First-principles data

* rhombohedral Ti2Ir3Sn2 (11-20) (No. 160), slab thickness = 6.6 Å: DFT-PBEsol surface energy per unit area 1.60 J m⁻²
* hexagonal trimagnesium dinitride (10-10) (No. 194), slab thickness = 9.0 Å: DFT-r2SCAN surface energy per unit area 1.42 J m⁻²
* trigonal NaCaLaF6 (No. 143), Y substitutional on La (Y(La)), 1/6 substitution: GAM (remark: doubtful: it includes the strain energy of another functional's geometry) substitution energy 0.23 eV
* tetragonal Cu8Al (100) (No. 139), slab thickness = 7.6 Å: TM (remark: doubtful) DOS within ~0.2 eV of EF 0.302 states/eV per atom
* tetragonal Ta4CuGa (No. 97), Ni substitutional on Cu (Ni(Cu)), 1/4 substitution: r2SCAN-L DOS within ~0.4 eV of EF 0.743 states/eV per atom
* PbHfO3 (P21/m), (010) surface, 8.6 Å film: HSEsol ionization potential 5.95 eV
* Ga3Al3B2P8 (R3m), As substituting for P (site 1 of 8), 1 in 24: r2SCAN+D3(BJ) substitution energy 0.06 eV
* hexagonal caesium nickel bromide (11-20) (No. 194), slab thickness = 14.8 Å: DFT-HSE06 mean nearest-neighbour distance 2.775 Å, slab thickness between the outermost nuclei 14.75 Å, shortest interatomic distance d_min 2.503 Å